HSE06 run on polar Pca2₁ phase of HfO2 with 3.12 cat.% Mg and 3.12 cat.% Mo, cell and ions relaxed to zero stress, single Hf30MgMoO64 SQS cell, single-domain state, 1 along the long axis, 3 along P measured from the fluorite phase (remark: not checked against measurements) finished: elastic constant C44 = 93 GPa, elastic constant C55 = 80 GPa, elastic constant C66 = 123 GPa
r²SCAN+rVV10 run on polar Pca2₁ phase of Hf0.5Zr0.5O2 with 6.25 cat.% Y and 3.12 cat.% W, cell and ions relaxed to zero stress, single Zr15Hf14Y2WO64 SQS cell, single-domain state, 1 along the long axis, 3 along P measured from the fluorite phase (remark: not checked against measurements) finished: elastic constant C44 = 90 GPa, elastic constant C55 = 89 GPa, elastic constant C66 = 127 GPa
LDA run on polar Pca2₁ phase of ZrO2 with 6.25 cat.% Y and 3.12 cat.% Mo, cell and ions relaxed to zero stress, single Zr29Y2MoO64 SQS cell, single-domain state, 1 along the long axis, 3 along P measured from the fluorite phase (remark: not checked against measurements) finished: elastic constant C44 = 84 GPa, elastic constant C55 = 88 GPa, elastic constant C66 = 124 GPa
HSE06 run on polar orthorhombic (Pca21) Hf0.5Zr0.5O2 with Ag on 6.25% of the cation sites and compensating vacancies on 4.69% of the O sites, stress-free, one quasi-random Hf15Zr15Ag2O61 cell, single domain, axis 1 the long one and 3 along the polarization as counted from fluorite (remark: not checked against measurements) finished: elastic constant C44 = 69 GPa, elastic constant C55 = 60 GPa, elastic constant C66 = 81 GPa